DFT results

tetragonal InAlSb2 in P-4m2, no. 115, at 2 GPa by r²SCAN => relative volume change -3.633 %
trigonal ScInAlN3 in P3m1, no. 156, at 8 GPa by r²SCAN => relative volume change -3.342 %